We ran r2SCAN meta-GGA on Ba2ZrPbO6 in Fm-3m, no. 225 and found that its mean atomic volume is 15.3 Å^3/atom.
When CdI2-type HfS2 (+1.6% biaxial strain parallel to (0001), zero out-of-plane strain) is calculated with TPSS, the calculated smallest valence-to-conduction band gap at the same k-point is 1.873 eV.
We ran revTPSS on YSc2Ga2N5 in I4mm and found that its calculated smallest valence-to-conduction band gap at the same k-point is 0.206 eV.
We ran r2SCAN meta-GGA on AlHf2VO8 in I-4, no. 82 (remark: doubtful: it includes the strain energy of another functional's geometry) and found that its formation energy per atom is -3.36 eV per atom.
When an ultrathin sheet of InSe (both in-plane lattice constants changed by +1.2%) is calculated with vdW-DF-C09, the CBM effective mass is 0.18 m_e.
We ran PET-MAD-S 1.6 (machine-learned potential) on Ti2MoCN2 in P3m1, no. 156 and found that its G_VRH is 126.6 GPa, its modulus of elasticity (Hill average) is 328.2 GPa, its single-crystal elastic constant C11 is 429.8 GPa, its single-crystal elastic constant C12 is 177.8 GPa, its single-crystal elastic constant C13 is 197.7 GPa and its single-crystal elastic constant C33 is 412.4 GPa.
When ScSbSTe2 in R3m, no. 160 is calculated with PBE+D3(BJ), the crystallographic density D_x is 5.692 g/cc, the average nearest-neighbour interatomic distance is 2.810 Å, the a is 3.997 Å, the c is 28.71 Å and the average distance from the Sc site to its 6 nearest neighbors is 2.773 Å.
When CuPt-ordered InAlP2 in R3m, no. 160 ((0001) plane strained biaxially by -3%) is calculated with TPSS, the mean atomic volume is 22.3 Å^3/atom.
When Ga2BAs2Sb in Cm, no. 8 is calculated with PBE+D3, the formation energy per atom is -0.02 eV per atom.
We ran DFT (PBE) on an ultrathin sheet of SnGeO4 and found that its average in-plane Young's modulus Y_2D is 132.1 N/m.
We ran DFT-LDA on TiS2 in P-3m1 and found that its lowest zone-center optical phonon frequency (negative if imaginary) is 193.5 cm^-1.
When Sn2GeSiO8 in P2/m, no. 10 is calculated with DFT (PBE), the reciprocal of the direction-averaged inverse hole effective mass is 1.484 m_e.